DFT results

* NaBiSSe(11-20) slab (R3m), 4.1 Å film: revPBE ionization potential 4.8 eV